Relaxed structures from a DFT study of these cases:
- C on Ga's site with added H near the interface of Al2O3 on GaN(0001)
- C on Ga's site near the interface of Al2O3 on GaN(0001)

They can include metastable forms and reference structures, such as a clean host or a free molecule. Learned potentials proposed many of the starting structures, and made any amorphous part.

A periodic cell (Al52CGa74H4N75O79, charge +2, net moment 1 μB), relaxed in r2SCAN:
285
Lattice="11.4785 0 0 -0.4415 11.47 0 -0.3313 -0.3754 23.6772" pbc="T T T"
N 0.796 10.096 0.031
N 8.746 2.463 0.124
N 2.533 4.011 0.078
N 10.959 4.791 0.134
N 7.868 5.503 0.053
N 6.539 0.179 0.236
N 0.339 1.7 0.187
N 4.75 6.272 0.178
N 1.689 7.067 0.247
N 6.963 8.558 0.158
N 3.909 9.371 0.188
N 10.045 7.838 0.293
N 9.152 10.893 0.283
Ga 5.162 1.491 0.671
Ga 2.161 2.203 0.693
Ga 7.36 3.745 0.68
Ga 2.55 10.638 0.723
Ga 8.299 0.737 0.849
Ga 10.478 3.017 0.773
Ga 4.314 4.477 0.754
Ga 1.23 5.25 0.798
Ga 9.58 6.011 0.806
Ga 6.558 6.755 0.776
Ga 3.483 7.582 0.816
Ga 0.344 8.36 0.813
Ga 5.671 9.835 0.824
Ga 10.963 11.35 0.774
Ga 8.684 9.089 0.883
N 5.18 1.455 2.669
N 2.108 2.218 2.674
N 10.498 2.987 2.73
N 7.389 3.742 2.686
N 4.302 4.503 2.723
N 1.223 5.28 2.747
N 6.524 6.799 2.742
N 2.542 10.64 2.691
N 10.942 11.395 2.722
N 8.279 0.703 2.783
N 9.608 6.028 2.763
N 3.429 7.578 2.76
N 0.347 8.337 2.751
N 8.715 9.101 2.815
N 5.64 9.868 2.768
Ga 3.426 0.95 3.327
Ga 0.349 1.711 3.341
Ga 5.633 3.227 3.333
Ga 0.789 10.127 3.328
Ga 6.499 0.197 3.365
Ga 8.719 2.498 3.362
Ga 2.541 3.995 3.355
Ga 10.938 4.764 3.383
Ga 7.835 5.512 3.361
Ga 4.755 6.288 3.355
Ga 1.665 7.061 3.383
Ga 10.055 7.816 3.377
Ga 6.944 8.582 3.402
Ga 3.86 9.373 3.359
Ga 9.173 10.897 3.38
N 6.502 0.193 5.327
N 3.402 0.945 5.306
N 0.338 1.702 5.32
N 8.726 2.482 5.326
N 5.625 3.233 5.306
N 2.52 4.013 5.325
N 10.932 4.764 5.348
N 7.84 5.534 5.325
N 4.739 6.311 5.318
N 10.059 7.83 5.347
N 3.835 9.379 5.331
N 0.768 10.125 5.26
N 9.178 10.892 5.349
N 1.641 7.077 5.351
N 6.938 8.607 5.356
Ga -0.078 -0.091 5.916
Ga 8.276 0.694 5.943
Ga 5.163 1.454 5.945
Ga 2.096 2.229 5.95
Ga 7.392 3.75 5.944
Ga 4.301 4.518 5.918
Ga 6.513 6.808 5.945
Ga 3.414 7.586 5.948
Ga 0.337 8.384 5.936
Ga 8.72 9.098 5.948
Ga 2.489 10.638 5.917
Ga 10.493 2.975 5.955
Ga 1.206 5.297 5.984
Ga 9.605 6.045 5.96
Ga 5.6 9.886 5.961
N 8.314 0.651 7.907
N 5.1 1.414 7.905
N 2.089 2.244 7.92
N 10.523 2.925 7.926
N 7.399 3.744 7.902
N 4.293 4.533 7.867
N 9.635 6.087 7.922
N 6.518 6.827 7.896
N 3.392 7.601 7.909
N 8.721 9.09 7.906
N 5.521 9.899 7.925
N 2.16 10.555 7.932
N -0.294 11.159 7.945
N 1.185 5.37 7.97
N 0.408 8.714 7.961
C 0.762 10.141 8.23
Ga 6.486 0.205 8.549
Ga 8.725 2.452 8.523
Ga 5.596 3.231 8.491
Ga 2.547 4.043 8.53
Ga 7.841 5.553 8.543
Ga 4.743 6.32 8.487
Ga 6.92 8.632 8.506
Ga 9.219 10.834 8.518
Ga 3.319 0.909 8.592
Ga 0.382 1.65 8.562
Ga 10.897 4.765 8.566
Ga 1.643 7.19 8.598
Ga 10.077 7.884 8.591
Ga 3.726 9.385 8.559
N 5.597 3.258 10.415
N 4.75 6.348 10.41
N 6.969 8.684 10.439
N 6.446 0.262 10.501
N 3.336 0.904 10.549
N 8.714 2.455 10.46
N 2.577 4.009 10.489
N 10.858 4.762 10.54
N 7.797 5.538 10.506
N 10.068 7.771 10.54
N 3.763 9.414 10.506
N 9.179 10.881 10.466
N 0.331 1.688 10.552
N 1.649 7.093 10.584
Ga 7.361 3.723 11.032
Ga 1.201 5.241 11.005
Ga 5.603 9.928 11.04
Ga 11.308 -0.058 11.079
Ga 10.435 2.965 11.119
Ga 4.361 4.575 11.065
Ga 6.494 6.873 11.052
Ga 3.465 7.603 11.119
Ga 8.757 9.11 11.11
Ga 8.233 0.687 11.154
Ga 5.104 1.539 11.168
Ga 2.112 2.251 11.19
Ga 9.51 6.014 11.268
Ga 0.269 8.158 11.418
Ga 2.551 10.648 11.375
N 0.663 10.072 11.529
H 8.354 0.542 12.676
O 7.299 3.346 12.849
O 1.09 5.008 12.831
O 6.624 7.361 12.813
O 4.734 1.978 12.935
O 4.78 4.779 12.898
O 3.903 7.506 12.904
O 9.152 8.936 12.926
O 5.411 9.948 12.867
O 0.056 10.588 12.883
O 1.829 2.44 13.012
O 10.375 2.982 13.044
O 9.067 6.117 13.139
O 2.692 10.859 13.226
O 0.223 7.77 13.283
Al 5.599 3.315 13.746
Al 8.171 7.649 13.655
Al 0.489 3.551 13.779
Al 5.358 8.328 13.815
Al 8.705 2.89 13.872
Al 4.054 6.048 13.923
Al 0.864 6.294 14.011
Al 4.311 10.817 13.968
Al 10.594 9.035 14.215
Al 1.27 11.148 14.413
Al 2.867 2.405 14.488
O 8.627 1.301 14.705
O -0.283 5.16 14.843
O 2.471 6.146 14.769
O 7.019 8.585 14.838
Al 9.356 5.701 14.938
O 5.502 0.507 15.014
O 0.369 0.742 14.982
O 4.127 3.602 15.001
O 5.133 6.825 15.049
O 4.368 9.382 15.005
O 9.684 7.603 15.129
O 6.655 2.972 15.214
O 8.974 3.986 15.175
O 0.715 9.619 15.246
O 9.47 10.225 15.176
Al 10.124 0.495 15.323
O 2.977 0.8 15.321
O 1.364 3.111 15.319
Al 7.016 1.173 15.591
O 7.563 5.926 15.656
Al 7.987 9.621 15.937
Al 6.533 7.296 16.141
Al 7.469 4.203 16.294
Al 4.48 0.858 16.537
Al 2.455 6.495 16.508
O 7.263 11.079 16.525
Al 0.656 1.956 16.586
Al 4.347 3.965 16.736
Al -0.127 5.063 16.652
Al 4.112 9.15 16.693
O 10.356 1.464 16.758
O 0.754 6.546 16.806
O 2.622 8.219 16.817
Al 0.988 9.047 16.91
O 9.753 5.8 16.959
Al 9.626 7.581 17.079
O 7.984 8.26 17.082
O 6.163 1.429 17.207
O 3.839 2.386 17.337
O 5.934 4.526 17.366
O 3.225 5.211 17.424
O 5.352 8.023 17.358
O 10.765 8.896 17.439
O 0.049 3.547 17.501
O 3.989 10.751 17.462
O 8.523 3.796 17.768
O 1.483 1.301 18.018
Al 9.596 2.438 17.995
Al 7.167 0.346 18.065
O 1.562 9.823 18.474
O 8.535 1.16 18.712
Al 9.078 5.324 18.705
O 9.702 7.196 18.996
Al 3.413 2.346 19.055
Al 5.085 7.664 19.079
Al 10.281 9.311 19.128
Al 1.541 -0.031 19.172
Al 5.921 4.644 19.198
O 5.919 10.787 19.244
O -0.621 11.011 19.323
Al 0.336 3.456 19.382
O 2.169 3.647 19.365
O 10.735 4.95 19.434
Al 2.933 5.318 19.381
O 4.659 5.997 19.423
O 1.671 6.634 19.433
O 3.756 8.803 19.416
O 8.686 10.111 19.355
Al 4.103 10.648 19.367
O 10.588 2.185 19.477
O 3.402 0.605 19.588
Al 9.877 0.499 19.685
O 4.878 3.269 19.701
O 7.556 5.197 19.711
Al 1.949 8.436 19.661
Al -0.194 6.657 19.829
O 6.511 8.086 19.945
Al 7.119 9.681 19.873
O 0.114 8.489 20.085
O 1.594 -0.285 21.126
O 0.543 3.619 21.311
O 3.049 5.142 21.302
O 3.984 10.62 21.319
O 9.331 0.633 21.412
O 6.745 2.07 21.369
O 3.422 2.29 21.528
O 2.044 8.642 21.474
Al 5.271 2.947 21.587
O 8.973 3.854 21.588
O 5.82 4.78 21.556
O 10.78 6.308 21.56
O 7.239 9.76 21.642
Al 3.169 0.457 21.668
Al 7.614 5.133 21.662
O 8.025 6.92 21.734
O 4.833 7.642 21.744
O 10.027 9.264 21.74
Al 0.479 9.597 21.759
Al 8.36 2.132 21.912
Al 2.243 3.643 21.862
Al 10.617 4.512 21.928
Al 6.635 8.068 21.894
Al 4.484 5.897 21.991
Al 3.67 9.003 22.011
Al 9.631 7.527 22.143
Al 8.764 10.479 22.14
H -0.014 1.315 22.842
H 6.245 -0.224 22.892
H 1.363 6.714 22.904
N 3.097 0.524 23.644
N 5.264 2.874 23.661

A periodic cell (Al52CGa74H4N75O79, charge -1), relaxed in r2SCAN:
285
Lattice="11.4785 0 0 -0.4415 11.47 0 -0.3313 -0.3754 23.6772" pbc="T T T"
N 7.862 5.509 0.046
N 0.789 10.103 0.028
N 8.734 2.47 0.106
N 2.522 4.018 0.09
N 10.953 4.805 0.123
N 6.526 0.183 0.233
N 0.332 1.708 0.182
N 4.745 6.276 0.173
N 6.956 8.564 0.152
N 3.9 9.375 0.191
N 1.683 7.075 0.255
N 10.044 7.845 0.283
N 9.143 10.9 0.274
Ga 5.149 1.495 0.686
Ga 2.157 2.204 0.707
Ga 7.351 3.751 0.686
Ga 2.539 10.639 0.745
Ga 8.288 0.746 0.844
Ga 10.466 3.028 0.766
Ga 4.309 4.48 0.763
Ga 1.221 5.258 0.813
Ga 9.575 6.022 0.812
Ga 6.554 6.76 0.782
Ga 3.479 7.584 0.83
Ga 0.338 8.372 0.83
Ga 5.662 9.838 0.836
Ga 10.956 11.356 0.783
Ga 8.682 9.091 0.883
N 5.166 1.455 2.675
N 2.111 2.217 2.671
N 10.485 3.003 2.71
N 7.384 3.748 2.685
N 4.302 4.502 2.723
N 6.527 6.8 2.74
N 2.531 10.636 2.705
N 10.933 11.403 2.718
N 8.265 0.715 2.764
N 1.223 5.285 2.753
N 9.608 6.044 2.762
N 3.432 7.577 2.768
N 0.349 8.351 2.762
N 8.717 9.098 2.801
N 5.637 9.867 2.771
Ga 0.34 1.73 3.344
Ga 6.493 0.202 3.38
Ga 3.414 0.941 3.365
Ga 8.716 2.501 3.379
Ga 5.631 3.223 3.354
Ga 2.542 3.99 3.373
Ga 10.932 4.772 3.399
Ga 7.841 5.516 3.381
Ga 4.761 6.283 3.37
Ga 1.663 7.069 3.411
Ga 10.063 7.83 3.411
Ga 6.952 8.583 3.417
Ga 3.855 9.374 3.39
Ga 0.773 10.144 3.383
Ga 9.153 10.903 3.381
N 6.485 0.195 5.322
N 3.389 0.916 5.336
N 0.333 1.755 5.271
N 8.724 2.488 5.329
N 5.629 3.217 5.316
N 2.533 3.997 5.328
N 10.932 4.786 5.343
N 7.862 5.536 5.334
N 4.763 6.291 5.318
N 3.839 9.372 5.347
N 0.734 10.164 5.306
N 9.126 10.898 5.301
N 1.651 7.08 5.363
N 10.091 7.852 5.37
N 6.958 8.6 5.356
Ga 4.308 4.5 5.945
Ga 11.32 -0.012 5.97
Ga 8.259 0.699 5.978
Ga 5.147 1.437 5.986
Ga 2.077 2.207 5.984
Ga 10.493 2.995 5.99
Ga 7.396 3.752 5.975
Ga 1.216 5.282 5.994
Ga 9.627 6.072 6.002
Ga 6.534 6.808 5.966
Ga 3.437 7.565 5.961
Ga 0.371 8.417 6.012
Ga 8.745 9.123 5.985
Ga 5.622 9.884 5.972
Ga 2.464 10.606 5.996
N 11.175 0.126 7.794
N 8.187 0.706 7.921
N 5.058 1.392 7.934
N 2.071 2.187 7.939
N 10.477 3.058 7.938
N 7.387 3.766 7.923
N 4.309 4.492 7.884
N 6.562 6.823 7.903
N 3.466 7.534 7.897
N 8.782 9.119 7.927
N 5.614 9.881 7.915
N 1.221 5.291 7.955
N 9.669 6.15 7.952
N 0.55 8.587 8.013
N 2.306 10.426 7.993
Ga 8.723 2.467 8.535
Ga 5.602 3.192 8.528
Ga 4.803 6.271 8.503
Ga 7.001 8.626 8.528
Ga 9.173 10.938 8.53
Ga 6.451 0.208 8.595
Ga 0.286 1.69 8.571
Ga 2.561 3.964 8.553
Ga 10.907 4.81 8.6
Ga 7.887 5.565 8.571
Ga 1.736 7.058 8.61
Ga 3.875 9.3 8.562
C 1.101 9.828 8.636
Ga 3.284 0.832 8.663
Ga 10.172 7.942 8.666
N 0.72 10.209 9.809
N 4.826 6.285 10.417
N 8.734 2.45 10.477
N 5.625 3.206 10.457
N 2.608 3.927 10.511
N 7.87 5.536 10.529
N 7.032 8.653 10.458
N 3.895 9.319 10.473
N 9.194 10.889 10.485
N 6.46 0.245 10.553
N 3.346 0.793 10.602
N 0.328 1.647 10.573
N 10.894 4.747 10.57
N 1.754 6.965 10.553
N 10.22 7.819 10.602
Ga 7.395 3.718 11.044
Ga 1.243 5.187 11.023
Ga 10.471 2.929 11.125
Ga 4.38 4.532 11.069
Ga 6.549 6.853 11.073
Ga 3.524 7.541 11.109
Ga 8.834 9.109 11.091
Ga 5.648 9.896 11.063
Ga -0.491 11.257 11.072
Ga 8.276 0.667 11.172
Ga 5.062 1.483 11.219
Ga 2.106 2.149 11.182
Ga 9.606 6.073 11.282
Ga 2.402 10.337 11.294
Ga 0.622 8.377 11.402
H 8.334 0.615 12.707
O 6.616 7.345 12.843
O 7.308 3.353 12.877
O 4.808 4.801 12.895
O 1.126 4.991 12.861
O 3.899 7.452 12.917
O 9.083 8.964 12.93
O 5.373 9.92 12.886
O -0.166 10.68 12.895
O 4.651 2.055 12.999
O 1.817 2.405 13.018
O 10.392 2.993 13.07
O 9.05 6.115 13.139
O 2.625 10.894 13.168
O 0.194 7.792 13.3
Al 5.616 3.366 13.745
Al 8.171 7.66 13.668
Al 0.527 3.529 13.78
Al 5.323 8.302 13.811
Al 8.737 2.895 13.865
Al 4.221 10.787 13.944
Al 4.02 6.007 13.961
Al 0.834 6.321 13.98
Al 10.609 9.203 14.012
Al 1.149 11.198 14.234
Al 2.954 2.413 14.41
O 8.632 1.335 14.75
O -0.31 5.201 14.849
O 2.422 6.181 14.802
Al 9.332 5.716 14.917
O 6.976 8.585 14.86
O 5.506 0.46 14.977
O 0.375 0.826 15.032
O 4.112 3.722 14.991
O 4.291 9.355 14.995
O 5.1 6.808 15.08
O 9.598 7.598 15.125
O 6.61 2.974 15.241
O 8.957 3.993 15.184
O 0.707 9.719 15.21
O 9.46 10.242 15.171
Al 10.132 0.501 15.329
O 2.998 0.838 15.292
O 1.401 3.153 15.334
Al 6.998 1.162 15.568
O 7.527 5.914 15.686
Al 7.986 9.617 15.917
Al 6.507 7.299 16.14
Al 7.457 4.198 16.304
Al 4.464 0.852 16.483
Al 2.395 6.49 16.539
O 7.255 11.069 16.521
Al 0.678 1.952 16.559
Al -0.173 5.026 16.634
Al 4.345 4 16.728
Al 4.061 9.14 16.679
O 10.374 1.388 16.821
O 2.547 8.229 16.838
Al 0.973 9.179 16.862
O 9.723 5.803 16.98
O 0.738 6.432 16.965
Al 9.617 7.593 17.019
O 7.972 8.279 17.102
O 6.139 1.406 17.187
O 3.848 2.405 17.292
O 5.927 4.526 17.395
O 5.317 8.033 17.362
O 10.777 8.895 17.415
O 3.963 10.752 17.448
O -0.039 3.509 17.499
O 3.243 5.243 17.451
O 8.513 3.786 17.78
Al 7.162 0.347 18.044
Al 9.616 2.442 17.985
O 1.523 1.38 18.075
O 1.556 9.879 18.47
O 8.515 1.172 18.712
Al 9.063 5.334 18.694
Al 3.32 2.337 18.966
O 9.705 7.228 19.002
Al 5.066 7.675 19.077
Al 10.269 9.296 19.1
Al 1.525 -0.003 19.195
Al 5.895 4.64 19.213
O 5.909 10.792 19.233
O 2.131 3.675 19.345
Al 4.09 10.665 19.345
O -0.633 11.017 19.301
Al 0.311 3.459 19.381
O 10.714 4.952 19.449
Al 2.927 5.324 19.383
O 3.742 8.821 19.412
O 8.681 10.115 19.357
O 10.573 2.182 19.503
O 4.651 6.013 19.457
O 1.684 6.652 19.48
O 3.4 0.621 19.599
Al 1.937 8.46 19.641
Al 9.857 0.497 19.668
O 4.809 3.28 19.694
O 7.542 5.204 19.713
Al -0.189 6.667 19.802
O 6.494 8.092 19.944
Al 7.11 9.684 19.858
O 0.114 8.511 20.071
O 1.575 -0.262 21.13
O 6.727 2.093 21.348
O 0.536 3.622 21.316
O 3.041 5.134 21.313
O 3.977 10.63 21.32
O 9.31 0.634 21.402
O 5.809 4.78 21.547
O 10.785 6.325 21.549
O 2.036 8.671 21.465
O 3.4 2.294 21.564
Al 5.236 2.948 21.569
O 8.964 3.864 21.584
O 7.231 9.765 21.63
Al 3.163 0.467 21.673
Al 7.605 5.139 21.659
O 8.018 6.929 21.729
O 4.821 7.653 21.747
O 10.022 9.271 21.736
Al 0.47 9.607 21.756
Al 8.344 2.14 21.897
Al 2.23 3.647 21.882
Al 10.611 4.528 21.916
Al 6.625 8.076 21.893
Al 4.474 5.904 21.985
Al 3.659 9.016 22.015
Al 9.63 7.533 22.134
Al 8.755 10.483 22.134
H -0.014 1.32 22.838
H 6.221 -0.223 22.888
H 1.353 6.723 22.912
N 3.087 0.52 23.649
N 5.256 2.875 23.658

A periodic cell (Al52CGa74H4N75O79, net moment 1 μB), relaxed in r2SCAN:
285
Lattice="11.4785 0 0 -0.4415 11.47 0 -0.3313 -0.3754 23.6772" pbc="T T T"
N 7.857 5.512 0.05
N 0.788 10.103 0.04
N 8.731 2.472 0.111
N 2.516 4.02 0.097
N 10.949 4.806 0.138
N 6.523 0.184 0.245
N 0.328 1.707 0.198
N 4.738 6.279 0.184
N 6.954 8.568 0.162
N 3.894 9.376 0.201
N 1.677 7.079 0.27
N 10.041 7.848 0.292
N 9.145 10.903 0.284
Ga 5.144 1.498 0.692
Ga 2.152 2.206 0.718
Ga 7.346 3.753 0.686
Ga 10.462 3.027 0.776
Ga 4.306 4.481 0.768
Ga 1.218 5.261 0.823
Ga 9.568 6.025 0.819
Ga 6.549 6.763 0.786
Ga 3.472 7.588 0.844
Ga 0.333 8.376 0.845
Ga 5.656 9.839 0.846
Ga 2.535 10.641 0.757
Ga 10.956 11.355 0.799
Ga 8.286 0.747 0.851
Ga 8.678 9.095 0.893
N 5.156 1.456 2.686
N 2.102 2.218 2.689
N 10.48 3.001 2.722
N 7.378 3.75 2.688
N 4.294 4.506 2.73
N 6.517 6.803 2.746
N 2.52 10.637 2.724
N 10.931 11.4 2.737
N 8.262 0.714 2.775
N 1.216 5.292 2.767
N 9.601 6.048 2.773
N 3.42 7.583 2.787
N 0.341 8.356 2.781
N 8.711 9.103 2.817
N 5.624 9.868 2.785
Ga 6.487 0.203 3.381
Ga 3.406 0.94 3.378
Ga 0.331 1.726 3.359
Ga 8.708 2.503 3.379
Ga 5.624 3.227 3.351
Ga 2.534 3.995 3.376
Ga 10.925 4.774 3.401
Ga 7.831 5.518 3.379
Ga 4.751 6.288 3.374
Ga 1.65 7.075 3.43
Ga 10.056 7.833 3.424
Ga 6.941 8.586 3.419
Ga 3.842 9.381 3.41
Ga 0.768 10.143 3.411
Ga 9.153 10.907 3.397
N 6.48 0.197 5.327
N 0.319 1.742 5.296
N 8.714 2.491 5.333
N 5.619 3.223 5.316
N 2.521 4.005 5.335
N 7.846 5.538 5.335
N 4.748 6.299 5.327
N 0.726 10.159 5.346
N 9.13 10.905 5.325
N 3.376 0.913 5.361
N 10.924 4.785 5.35
N 1.632 7.091 5.395
N 10.08 7.855 5.394
N 6.942 8.605 5.362
N 3.816 9.383 5.38
Ga 4.299 4.506 5.94
Ga 11.322 -0.023 6.018
Ga 8.251 0.702 5.975
Ga 5.144 1.443 5.974
Ga 2.064 2.216 5.979
Ga 10.482 2.995 5.987
Ga 7.386 3.754 5.969
Ga 1.204 5.287 6
Ga 9.611 6.066 5.991
Ga 6.52 6.811 5.965
Ga 3.424 7.57 5.974
Ga 8.725 9.128 5.981
Ga 5.607 9.889 5.976
Ga 0.353 8.423 6.061
Ga 2.441 10.609 6.052
N 11.24 0.054 7.872
N 8.198 0.703 7.923
N 5.069 1.401 7.924
N 2.057 2.204 7.935
N 10.473 3.04 7.94
N 7.382 3.762 7.921
N 4.303 4.499 7.882
N 9.647 6.126 7.944
N 6.546 6.826 7.907
N 3.452 7.54 7.917
N 8.751 9.123 7.926
N 5.6 9.888 7.924
N 1.209 5.289 7.97
N 0.53 8.566 8.116
N 2.282 10.42 8.108
Ga 8.717 2.466 8.535
Ga 5.599 3.204 8.518
Ga 2.556 3.976 8.54
Ga 4.789 6.275 8.502
Ga 6.974 8.63 8.526
Ga 9.172 10.933 8.537
Ga 6.457 0.211 8.588
Ga 3.294 0.876 8.61
Ga 0.282 1.682 8.575
Ga 10.893 4.796 8.596
Ga 7.863 5.559 8.563
Ga 1.724 7.052 8.614
Ga 10.108 7.916 8.618
Ga 3.868 9.306 8.573
C 1.119 9.759 8.766
N 0.899 9.946 10.211
N 4.793 6.303 10.421
N 6.465 0.254 10.544
N 3.383 0.902 10.546
N 8.737 2.451 10.479
N 5.623 3.233 10.45
N 2.604 3.959 10.498
N 7.828 5.534 10.525
N 6.993 8.663 10.459
N 3.889 9.337 10.497
N 9.2 10.879 10.491
N 0.336 1.632 10.577
N 10.881 4.748 10.572
N 1.728 6.999 10.582
N 10.094 7.774 10.553
Ga 7.392 3.716 11.043
Ga 1.232 5.191 11.019
Ga 10.475 2.918 11.133
Ga 4.375 4.547 11.077
Ga 6.518 6.862 11.075
Ga 3.512 7.561 11.12
Ga 8.774 9.119 11.092
Ga 5.648 9.917 11.096
Ga 2.563 10.57 11.145
Ga -0.476 11.23 11.076
Ga 8.284 0.669 11.176
Ga 5.111 1.52 11.202
Ga 2.097 2.196 11.16
Ga 0.375 8.221 11.226
Ga 9.548 6.027 11.28
H 8.329 0.594 12.709
O 1.147 4.978 12.849
O 6.572 7.373 12.839
O 7.312 3.344 12.869
O 4.801 4.8 12.908
O 3.877 7.496 12.918
O 9.065 8.932 12.912
O 5.322 9.991 12.902
O -0.146 10.563 12.867
O 4.67 2.015 12.989
O 1.838 2.395 12.992
O 2.564 10.789 13.023
O 10.414 2.99 13.073
O 9.032 6.116 13.133
O 0.233 7.795 13.135
Al 8.129 7.65 13.661
Al 5.622 3.346 13.755
Al 0.558 3.52 13.778
Al 5.289 8.379 13.822
Al 8.746 2.902 13.87
Al 4.036 6.05 13.943
Al 0.857 6.335 13.933
Al 10.582 9.145 14.014
Al 4.131 10.887 13.97
Al 1.126 11.09 14.185
Al 2.984 2.346 14.374
O 8.672 1.335 14.737
O -0.272 5.216 14.834
O 2.432 6.187 14.778
O 6.97 8.614 14.85
Al 9.358 5.729 14.91
O 5.578 0.466 14.981
O 0.424 0.75 15.035
O 4.142 3.637 14.98
O 4.24 9.414 14.991
O 3.122 0.685 15.131
O 5.088 6.854 15.08
O 9.666 7.616 15.091
O 9.463 10.238 15.143
O 6.66 2.977 15.228
O 8.982 4.013 15.172
O 0.707 9.61 15.172
Al 10.163 0.49 15.321
O 1.447 3.08 15.309
Al 7.053 1.171 15.577
O 7.536 5.94 15.645
Al 7.992 9.634 15.909
Al 6.513 7.319 16.133
Al 7.475 4.217 16.288
Al 4.539 0.832 16.482
Al 2.417 6.489 16.522
O 7.299 11.088 16.539
Al 0.688 1.951 16.562
Al -0.158 5.062 16.635
Al 4.35 3.968 16.712
Al 4.072 9.154 16.681
O 10.395 1.416 16.791
O 2.58 8.219 16.839
O 9.728 5.821 16.948
O 0.744 6.49 16.927
Al 0.978 9.12 16.854
Al 9.636 7.608 17.015
O 7.989 8.276 17.068
O 6.179 1.423 17.194
O 3.847 2.358 17.254
O 5.932 4.523 17.365
O 3.237 5.212 17.419
O 5.339 8.057 17.359
O 10.772 8.92 17.41
O 0.005 3.533 17.474
O 3.992 10.759 17.46
O 8.532 3.803 17.762
O 1.551 1.36 18.049
Al 9.631 2.455 17.975
Al 7.188 0.357 18.062
O 1.558 9.859 18.453
O 8.543 1.19 18.713
Al 9.066 5.35 18.685
Al 3.309 2.317 18.936
O 9.707 7.228 18.982
Al 5.074 7.683 19.073
Al 10.278 9.315 19.098
Al 1.543 -0.018 19.183
Al 5.895 4.641 19.191
O 5.927 10.809 19.248
O 2.138 3.667 19.331
O -0.621 11.029 19.296
Al 0.321 3.485 19.377
O 10.724 4.968 19.415
Al 2.937 5.315 19.377
O 4.654 6.015 19.423
O 3.75 8.827 19.416
O 8.689 10.125 19.358
Al 4.108 10.669 19.362
O 10.602 2.195 19.482
O 1.687 6.646 19.467
O 3.402 0.615 19.6
Al 1.945 8.456 19.642
Al 9.878 0.515 19.676
O 4.802 3.28 19.664
O 7.54 5.206 19.699
Al -0.189 6.673 19.803
O 6.498 8.102 19.948
Al 7.121 9.692 19.872
O 0.115 8.51 20.066
O 1.582 -0.271 21.129
O 6.727 2.103 21.343
O 0.538 3.647 21.311
O 3.049 5.132 21.306
O 3.98 10.631 21.331
O 9.321 0.644 21.405
O 5.803 4.783 21.541
O 10.775 6.323 21.545
O 2.037 8.663 21.468
O 3.404 2.296 21.568
Al 5.231 2.952 21.558
O 8.967 3.868 21.584
O 7.242 9.768 21.641
Al 3.162 0.468 21.681
Al 7.601 5.141 21.653
O 8.017 6.931 21.731
O 10.03 9.274 21.742
O 4.822 7.652 21.75
Al 0.475 9.605 21.765
Al 8.342 2.146 21.901
Al 2.232 3.649 21.886
Al 10.61 4.531 21.935
Al 6.626 8.08 21.9
Al 4.473 5.904 21.997
Al 3.658 9.014 22.023
Al 9.628 7.536 22.142
Al 8.765 10.49 22.143
H 6.217 -0.224 22.901
H -0.018 1.315 22.853
H 1.349 6.729 22.926
N 3.082 0.522 23.66
N 5.252 2.877 23.663
